First-principles data

When V2NbGa2 [P4/mbm] is calculated with hybrid DFT (HSE06), the calculated band gap E_g is 0.00 eV.
We ran hybrid DFT (HSE06) on As substituting for S (site 3 of 3) in Ag2GaS3 [Cc] (1 in 24) and found that its electronic density of states near the Fermi level (within about 0.4 eV) is 0.423 states/eV per atom.
We ran DFT (PBEsol) on a UCuAs2(100) slab [P4/nmm] (film 5.9 angstroms in thickness) and found that its surface energy per unit area is 1.47 J/m².
When Ge substituting for Sb in Ca3InNSb2 [Immm] (1 in 10) is calculated with hybrid DFT (HSE06), the electronic density of states near the Fermi level (within about 0.4 eV) is 0.214 states/eV per atom.
We ran hybrid DFT (HSE06) on a ScInO(10-11) slab [R-3m] (film 8.9 angstroms in thickness) and found that its calculated band gap E_g is 0.00 eV.
We ran r2SCAN-L on Pt-site Ir in LaPtAl [Pnma] (1 of 8 replaced) and found that its electronic density of states near the Fermi level (within about 0.4 eV) is 0.496 states/eV per atom.
When a neutral Pd vacancy in Co2Pd [P-62m] (36-atom cell) is calculated with DFT (r2SCAN) (remark: doubtful), the net spin magnetization integrated over the cell is 49.27 Bohr magnetons.
We ran optB88-vdW on Zr-site Hf (site 1 of 2) in Zr3W3C5 [Cm] (x_Hf = 11.1%) and found that its electronic density of states near the Fermi level (within about 0.4 eV) is 0.372 states/eV per atom.
When PbMn2O6 [P-31m] is calculated with DFT (r2SCAN) (remark: not the ground state), the bulk modulus B_0 is 186 GPa.
When a CaCuAs(11-20) slab [P-6m2] (film 4.1 angstroms in thickness) is calculated with hybrid DFT (HSE06), the E_vac − E_CBM is 2.88 eV.
We ran MACE-MPA-0 (machine-learned potential) on Y5SiTe5 [C2/m] and found that its atomic volume is 31.3 Å3/atom.
When a NbPtGe(010) slab [Pnma] (film 7.9 angstroms in thickness) is calculated with DFT (r2SCAN), the mean distance to the closest neighbouring atom is 2.517 angstrom, the slab thickness between the outermost nuclei is 6.481 angstrom and the smallest interatomic separation is 2.443 angstrom.
When LaBiO2IBr [Imm2] is calculated with sX-LDA, the strong-absorption onset (α = 10 μm⁻¹) is 3.783 eV, the spectral reflectance at 589 nm is 17.77 %, the optical constant n at 589 nm is 2.457, the extinction coefficient κ (λ = 589 nm) is 0.000, the optical constant n at 193 nm is 1.972 and the extinction coefficient κ (λ = 193 nm) is 1.771.
We ran hybrid DFT (HSE06) on neutral Li in an interstitial position in In6GaP4As3 [Cm] (28-atom cell, chemical potentials of the pure elements) (remark: doubtful: it includes the strain energy of another functional's geometry) and found that its defect formation energy is 0.26 eV.
When CsRbAg6TeS3 [Cm] is calculated with hybrid DFT (HSE06), the calculated band gap E_g is 2.82 eV.
We ran r2SCAN+D3(BJ) on Te-site vanadium in Na2SiTeO6 [R3] (1 of 4 replaced) and found that its energy of substitution is -2.19 eV.